DFT results

| Formula | Space group | System | Functional | Remark | Work function Φ [eV] | measured |
|---|---|---|---|---|---|---|
| tantalum monocarbide | - | (110) surface slab, about 9 Å thick, with Nb for the outermost Ta | DFT (PBEsol) | - | 3.91 | - |
| rhombohedral GST124 | No. 166 | (10-11) facet, 3.7 Å film | DFT (PBEsol) | - | 4.90 | - |
| hcp elemental silver | No. 194 | (0001) facet, 12.1 Å film | WC | - | 4.55 | Ag (Fm-3m): work function = 4.3 eV (bulk) |
| hcp Fe | P63/mmc | (0001) surface, 9.6 Å film | DFT (PBE) | doubtful | 5.17 | Fe (α): work function = 4.5 eV (Richardson value, thermionic emission) |
| Cu2Sb-type manganese aluminum germanide | No. 129 | (100) facet, 3.8 Å film | DFT (PBEsol) | - | 4.53 | - |
| L12 FeNi3 | No. 221 | (111) facet, 4.1 Å film | DFT-LDA | - | 5.03 | - |
| orthorhombic cobalt palladium germanide (CoPdGe2) | No. 31 | (100) facet, 5.1 Å film | DFT (PBEsol) | - | 4.64 | - |
| rhombohedral Zr2Hf2CN3 | No. 160 | (11-20) facet, 8.1 Å film | DFT (PBEsol) | - | 3.10 | - |
| monoclinic calcium zirconium cobalt silicide (CaZrCo4Si4) | No. 12 | (010) facet, 3.8 Å film | r2SCAN meta-GGA | - | 4.30 | - |
| intermetallic MgAg3 | - | (111) surface slab, about 7 Å thick | DFT (PBEsol) | - | 4.32 | - |
| orthorhombic zirconium vanadium phosphide (ZrVP) | No. 62 | (100) facet, 13.1 Å film | DFT (PBEsol) | - | 4.61 | - |
| Zr2InC MAX phase | P63/mmc | (11-20) surface, 6.7 Å film | DFT (PBEsol) | - | 3.26 | - |
| orthorhombic palladium nickel silicide (PdNiSi2) | No. 26 | (010) facet, 17.5 Å film | r2SCAN meta-GGA | - | 4.30 | - |
| CuMgS2 | C2/m | (100) surface, 10.0 Å film | RPBE | - | 5.07 | - |
| MnP-type vanadium arsenide | - | (100) facet, 11.7 Å film | DFT (PBE) | - | 4.74 | - |
| orthorhombic intermetallic IrCo5 | No. 65 | (010) facet, 10.5 Å film | DFT (PBEsol) | - | 4.72 | - |